DFT-PBE run on ordered InAs₀.₅Sb₀.₅ (P3m1), neutral interstitial indium (Inᵢ), 36-site supercell finished: calculated energy of the lowest unoccupied state relative to the highest occupied state = 0.000 eV
PET-OMAD-S (machine-learned potential) run on Al₄AsSb₂P (Pm), neutral phosphorus vacancy (V(P)), 32-atom supercell, elemental reference states finished: defect formation enthalpy ΔHf = 3.4 eV
DFT-PBEsol run on GaAl5Sb6 (Cm), neutral Sb vacancy (site 2 of 6), 36-atom cell (remark: doubtful) finished: net spin magnetic moment per cell = 0.245 Bohr magnetons, largest atomic spin magnetic moment = 0.020 Bohr magnetons
DFT-PBE run on ordered In₀.₅Ga₀.₅Sb(112̄0) surface (P3m1), 4.5 Å thick finished: specific surface energy = 0.3 J/m2
DFT (LDA) run on PbSn₄SeTe₄ (Fmm2), antimony at the tellurium position (Sb(Te)) (site 2 of 4), 1 out of 12 (remark: doubtful: it includes the strain energy of another functional's geometry) finished: substitution energy E_sub = 0.9 eV
DFT-HSE06 run on rocksalt PbS(001) surface, 8.9 Å thick finished: E_vac − E_CBM = 3.3 eV; vs experiment: PbS (Fm-3m): electron affinity 4.6 eV (300 K)
r²SCAN+rVV10 run on MgSnSb2 (R3m), neutral Mg vacancy, 28-atom cell finished: N(E) within ~0.4 eV of EF = 0.301 states/eV per atom
PBEsol+D3 run on zincblende HgSe(110) surface, 8.7 Å thick (remark: doubtful: it includes the strain energy of another functional's geometry) finished: specific surface energy = 0.3 J/m2
DFT-PBE run on PtPdGeSi(010) surface (Pmc2₁), 12.3 Å thick finished: calculated bandgap energy = 0.0 eV
LDA (VWN) run on Na7LiO4 (P-43m) finished: effective mass of electrons = 0.34 mₑ
DFT-PBE run on Hf₂ZrC₃(001) surface (Immm), 19.8 Å thick finished: specific surface energy = 3.6 J/m2
HSE06@PBE run on Mg₃SeTe₂ (P6₃mc) finished: calculated bandgap energy = 2.6 eV
DFT-r2SCAN run on Si₂N₂O (Cmc2₁), boron at the silicon position (B(Si)), 1 out of 12 (remark: doubtful) finished: substitution energy E_sub = 3.4 eV
DFT-PBE run on NiCu₃(110) surface (Pmmm), 8.3 Å thick (remark: doubtful) finished: N(E) within ~0.2 eV of EF = 0.625 states/eV per atom
DFT-PBE run on GaAlNAs (P3m1) finished: E_form = -0.2 eV atom⁻¹
r²SCAN+D3(BJ) run on HfSeTe (P3m1), sheet, 1 layer finished: E_vac − E_CBM = 4.7 eV